First-principles data

Crystal; Symmetry; Case; Method; Remark; Result
KNb4O5F; #123; geometry optimized at the r²SCAN level; LAK + Boltzmann transport with a constant mean free path; "the same calculation in r2SCAN missed its lab check; so anisotropic that a polycrystal's value can lie far from the mean"; "apparent carrier concentration from the magnitude of the mean Hall coefficient at 295 K 2.38 ×10²² cm⁻³; Hall mobility per nanometre of carrier mean free path (T = 295 K) 0.676 cm² V⁻¹ s⁻¹"
freestanding ZrO2 membrane with (011) faces and 8 cation layers, derived from the polar oIII polymorph (Pca2_1); -; P ∥ c, 3 × (O → 2 F) per face, 38 Å² cell; one-shot HSE06 on r2SCAN+rVV10 orbitals and geometries; "not checked against measurements; includes the effect of the field from its faces' net charge; rough, as the bare film leaves this phase"; total-energy change per oxygen atom of the bare film replaced by 2 F, with uptake of HF and release of H2O (exothermic if negative) -1.458 eV
the reaction MoCl4* → MoCl3* + Cl* on Mo(110) precovered with 5.3 Cl per nm²; -; 1.12 nm² cell; r2SCAN+rVV10//rev-vdW-DF2; "the same calculation in rev-vdW-DF2 missed its lab check on clean surfaces' barriers; the layer rearranges into a higher form than its reference, and a lower one may exist; further bonds break past the saddle"; "transition-state level on the energy profile, with the gas-phase reactant as zero -3.61 eV; transition-state destabilization relative to the clean surface, both energies referenced to the gas (positive = less stable) 2.12 eV"
α-quartz SiO2; P3221; Zn on Si's site, net spin 1 μB at charge -1 and 0 μB at charge -2; HISS; such values missed their lab check; free-to-bound emission linewidth at 0 K (electron capture in charge state -1) 0.68 eV
polar orthorhombic (space group No. 29) ZrO2 co-substituted with Y (12.5% of cation sites) and Ge (6.25% of cation sites) plus compensating O-site vacancies (3.12% of O sites); -; 0 GPa, Zr26Y4Ge2O62 quasirandom supercell, single configuration, single domain, 1-axis on the long axis, 3-axis on the polarization vector as defined from cubic fluorite; DFT-HSE06; "not checked against measurements; the polar phase is strongly distorted"; "C11 292 GPa; C22 367 GPa; C33 360 GPa; C23 117 GPa; C13 89 GPa; C12 112 GPa"
the gas-phase dissociative electron attachment e⁻ + SiH(NH2) → Si(NH2)⁻ + H; -; -; B2GP-PLYP-D3(BJ)//ωB97X-D3(BJ); "not checked against measurements; a ground state's spin is unsure"; thermochemical reaction threshold ΔE(0 K) 3.16 eV
substitution step from [VOF3(OH)(H2O)]⁻ to [VOF4(H2O)]⁻ in water (HF consumed, H2O released); -; -; ωB97M-V/C-PCM//B3LYP-D4 with no outer waters; not checked against measurements, and ωB97M-V/SMD's mean absolute error on binding constants is 8.1 log units; decadic logarithm of Keq at 25 °C 6.8
calcium-doped wurtzite ZnO (8.33% of cation sites); -; (0001) epitaxial film, +3% biaxial strain, alloy modeled by one Zn44Ca4O48 SQS; DFT (LDA); not checked against measurements; "κ⊥ (static, perpendicular to c, fixed strain) 9.64; clamped static relative permittivity along the c axis 11.22"
single Ir adatom at a type-A step edge (square microfacet) of Cu(111); -; -; transition-state theory on PBEsol with r2SCAN+rVV10's prefactor; "the same calculation in r2SCAN+rVV10 missed its lab check on barriers; the adatom is metastable, as it's lower once it enters or rearranges the surface; the prefactor is assumed, and may be tenfold off; only a scale, as the barrier is under 3 kT"; "kex,down per path (T = 25 °C) 8.1e+11 s⁻¹; kex,down per path (T = 100 °C) 9.8e+11 s⁻¹; kex,down per path (T = 250 °C) 1.2e+12 s⁻¹; kex,down per path (T = 400 °C) 1.4e+12 s⁻¹"
gaseous TaF4(OSiMe3); -; name: tetrafluoro(trimethylsiloxo)tantalum; ωB97X-D3(BJ); -; zero-point energy 3.407 eV
porous carbon-doped oxide (SiCOH) with a methyl-to-silicon ratio of 2:3 (Si27C18O45H54 supercell); -; one NH3 molecule, site of lowest insertion energy in one supercell, nearest atom of the unperturbed glass 2.77 Å from its center, tightest contact H–O 2.31 Å; rev-vdW-DF2 on r2SCAN+rVV10 geometries; "not checked against measurements; the glass is a bond-switching model"; insertion energy (from the gas phase, negative when bound) -0.42 eV
P21/c monoclinic phase of HfO2 with Sc dopants at 6.25% of cation sites and charge-neutralizing O vacancies at 1.56% of sites; -; Hf30Sc2O63 SQS supercell, one configuration, matched to the polar phase's (111) plane at 0% biaxial strain, own lowest-energy orientation; DFT-PBEsol; "not checked against measurements; the monoclinic phase is strongly distorted"; "εr^S (static, mean) 24.4; low-frequency clamped dielectric constant normal to the film, long axis at about 55° and twofold axis at about 55° to the normal, normal within its acute angle 21.5; ε∞ (mean) 4.91; smallest principal component of the clamped static dielectric tensor 16.3; middle principal static relative permittivity at fixed strain 22.6; maximum principal static dielectric constant, strain-clamped 34.2"
a single Al adatom at a B step (with a triangular microfacet), with Si in every second site of its edge, of Al(111); -; -; transition-state theory on PBEsol with r2SCAN+rVV10's prefactor; "the same calculation in r2SCAN+rVV10 missed its lab check on barriers; the added element's arrangement is assumed; only a scale, as the barrier is under 3 kT"; "terrace hopping rate per path at 250 °C 4.2e+11 s⁻¹; terrace hopping rate per path at 400 °C 6.9e+11 s⁻¹"
PH3 adsorbed on Si0.5Ge0.5(100) with OH on the Si and H on the Ge of each dimer, on alternate sides of the row; -; 0.82 intact molecules per nm²; r2SCAN+rVV10; one random arrangement of the alloy; "adsorption-induced deformation energy of the surface 0.02 eV; deformation energy of the adsorbate 0.01 eV; interaction energy between the deformed adsorbate and the deformed surface -0.36 eV; change in nonlocal dispersion energy on adsorption -0.11 eV; adsorption ΔZPE 0.05 eV; highest-frequency harmonic mode of the adsorbate 2429 cm^-1"
B + Mg system (two neutral atoms in free space); -; lowest state found, referenced to the free atoms; scalar-relativistic Hartree-Fock; not checked against measurements; "E_int at R = 0.07 Å 7908.2 eV; E_int at R = 0.1 Å 4727.0 eV; E_int at R = 0.125 Å 3324.5 eV; E_int at R = 0.15 Å 2447.6 eV; E_int at R = 0.2 Å 1470.0 eV; E_int at R = 0.25 Å 983.1 eV"
the gas-phase dissociative electron attachment e⁻ + ZrCl(NMe2)2 → ZrCl(NMe2) + NMe2⁻; -; -; B2GP-PLYP-D3(BJ)//ωB97X-D3(BJ); "not checked against measurements; a ground state's spin is unsure"; thermochemical reaction threshold ΔE(0 K) 3.68 eV
P42/nmc tetragonal ZrO2 containing 25% cerium on the metal sites; -; unstressed, disorder represented by a single Zr24Ce8O64 quasirandom cell; DFT-HSE06; the same calculation in r2SCAN+rVV10 missed its lab check; "εr^S (static, mean) 49.9; smallest principal component of the clamped static dielectric tensor 22.9; middle principal static relative permittivity at fixed strain 58.2; maximum principal static dielectric constant, strain-clamped 68.5"
bare RuAl(110); -; "surface Ru atom (bonded to H, 6 Al and 4 Ru, and to C and In of the adsorbate; 0.2 Å above the adsorbate-free surface's top heavy atom; one of 2 alike) beside intact adsorbed InMe3, coverage 1.00 per nm²"; PBEsol ΔSCF on r2SCAN+rVV10 geometries; "its lab check passed, but had no case like this; at best metastable, as a reacted form is lower"; Ru 3d5/2 binding energy shift relative to the substrate peak 0.25 eV
wurtzite GaN; -; point defect Pt_Ga, μ_tot(q = +1) = 2 μB, μ_tot(q = 0) = 3 μB; HISS; "from an extrapolated curve; such barriers missed their lab check, and real ones can be far lower"; classical thermal barrier for hole capture from the 1D configuration-coordinate model, starting charge state 0 0.16 eV
a-HfO2/a-SiO2 stack; -; model's 13 O atoms bonded to one Hf and one Si in the amorphous SiO2 in a stack; PBEsol on HSE06 geometries; "atoms' shifts narrowly missed their lab check; one small model of the interface; includes this model's interface dipole"; "mean initial-state O 1s core-level shift (CLS), referenced to the average BE inside the a-HfO2 -0.45 eV; initial-state O 1s XPS shift (minimum, referenced to the average peak position inside the amorphous HfO2 film) -0.72 eV; maximum initial-state O 1s XPS chemical shift, measured from the mean peak position inside the amorphous HfO2 0.03 eV"
(111) surface of TiN with a full oxygen overlayer where the next nitrogen layer would lie and hydrogen on every third oxygen atom; -; "Cl atom (bonded to Mo; one of 2 alike) of intact adsorbed MoOCl4, at a coverage of 1.08/nm²"; r2SCAN ΔSCF on r2SCAN+rVV10 geometries; "not checked against measurements; an idealized termination; a bond of the surface opens; a charge-transfer final state, so the main line may lie higher"; "Cl 2p3/2 binding energy shift relative to Cl bonded to Mo in gas-phase MoOCl4 (work function of the adsorbate-free surface added) -4.22 eV; electronic relaxation part of the work-function-corrected chlorine 2p3/2 XPS shift vs. Cl attached to Mo in MoOCl4 vapour (Φ of the adsorbate-free surface added) -1.44 eV"
gas-phase reaction Al(iPr-amd)(C2H5)2 → Al(iPr-amd) + CH3CH2CH2CH3; -; iPr-amd: N,N'-diisopropylacetamidinate; PBE0-D3(BJ); not checked against measurements; "molar enthalpy of reaction at 298 K 161.2 kJ/mol; reaction entropy change, ΔSr, at 298 K and 1 bar 169 J/(mol K)"
gas-phase dissociative ionization e⁻ + AlMe2(NHMe) → AlMe2⁺ + NHMe + 2 e⁻; -; -; ωB97M-V//ωB97X-D3(BJ); not checked against measurements; thermochemical reaction threshold ΔE(0 K) 10.42 eV
W (110), bare; -; "reaction HfCp2Cl2 → HfC10H8Cl* + H* + H* + Cl* (in which further bonds part too; HfCp2Cl2 = dichlorobis(cyclopentadienyl)hafnium), 1.13 nm² supercell"; optB88-vdW//r2SCAN+rVV10; "not checked against measurements; other bonds change too"; ΔE, separated reactants → adsorbed products, annealed surface -4.96 eV
aqueous cleavage of the Sn-O bond of Sn(OH)3-OZn(OH)(H2O)2 (a cluster model of an oxide of In, Ga, Zn or Sn, such as IGZO or ITO) by HF2⁻; -; 3 additional explicit waters, etchant concentration 1 mol/L, via initial coordination of the entering group to the metal; ωB97M-V/SMD//B3LYP-D4; "this method missed its lab check; includes the metal's uptake of water; the metal may hold too few waters; forms with a further bridge, which can be much lower, were left out"; "G_rel of the reactant complex (RC) at 25 °C, with the infinitely separated reactants set to zero -74.3 kJ/mol; Gibbs energy of activation Δ‡G for TS1 measured from the isolated reactants (formation of the Sn-F bond, 25 °C) -62.7 kJ/mol; ΔG(INT1) at 25 °C relative to separated reactants (scissile bond intact, incoming non-water ligand coordinated to the metal) -119.2 kJ/mol; Gibbs free energy of the second intermediate (bond intact, new non-water ligand on the metal) relative to the separated reactants at 25 °C -77.5 kJ/mol; ΔG(separated reactants → Sn-O cleavage TS3) at 25 °C -69.7 kJ/mol; product-complex free energy at 25 °C, referenced to the free reactants -117.7 kJ/mol"
one Ir atom on suspended single-layer 1T-ZrS2 with a closest-spaced pair of V_S, one per face; -; -; HSE06+rVV10 on r2SCAN+rVV10 geometries; "not checked against measurements; the empty opening is metastable; leaving the opening costs more"; penetration barrier through the sheet from the landing site 1.71 eV
SiHF adsorbed on Ir(111); -; -; RPBE//rev-vdW-DF2; the same calculation in rev-vdW-DF2 missed its lab check; formation energy referenced to gas-phase HF, SiH4 and H2 -2.36 eV
monoclinic HfO2; P21/c; W on Hf's site, net spin 2 μB at charge 0 and 3 μB at charge -1; r2SCAN + one-dimensional multiphonon theory with HSE06 coupling; "from an extrapolated curve; other routes probably dominate; such values missed their lab check badly, and real capture can be far faster"; direct multiphonon electron capture cross-section at 300 K, charge state 0 2.1e-19 cm²
the second intermediate in the aqueous cleavage of the Si-O bond of Si(OH)F2-OSiH3 (a cluster model of SiO2) by F⁻; -; "6 further explicit waters, etchant at 1 mol/L, associative path; at this point: adduct"; ωB97M-V/SMD//B3LYP-D4; -; "Si-O WBO (bond to leaving group) 0.54; intrinsic atomic orbital (IAO) charge on the Si center 1.93 e; IAO atomic charge on the departing O atom -1.02 e"
amorphous In-Ga oxide (In:Ga = 1:5); -; "O atom (neighbours Ga at 1.85 Å (which has 4 O), Ga at 1.99 Å (5 O), In at 2.15 Å (6 O); 2.32 Å from the defect) at interstitial H (charge -1; as H on metal; nearest metals Ga at 1.6 Å, Ga at 2.0 Å, Ga at 2.4 Å, In at 3.1 Å and Ga at 3.2 Å)"; LAK on r2SCAN geometries; "such values missed their lab check; a learned potential made the glass; usually not the lowest form at this charge"; "NQCC C_Q for ¹⁷O 5.46 MHz; electric field gradient asymmetry parameter 0.86"
splitting of CF3C(O)2CC(CF3)O* into co-products CC(CF3)O* and CF3C(O)O* on the (211) face of rhodium; -; -; harmonic transition-state theory on r2SCAN+rVV10//rev-vdW-DF2; "the same calculation in rev-vdW-DF2 missed its lab check on barriers; the slab's lower magnetic state isn't used"; "lg(k_fwd/s⁻¹) at 200 °C 10.1; lg(k_fwd/s⁻¹) at 300 °C 10.7; lg(k_fwd/s⁻¹) at 400 °C 11.1; log10 of the reverse rate coefficient in s⁻¹ per surface site at 300 °C, for unit coverages of the reacting species -6.6"
AlHMe2 adsorbed on bare anatase TiO2(101); -; 0.86 intact molecules per nm²; RPBE-D3//r2SCAN+rVV10; "not checked against measurements; counts from the monomer, though the vapour can be largely dimers"; energy of adsorption, negative when adsorption is favorable -1.69 eV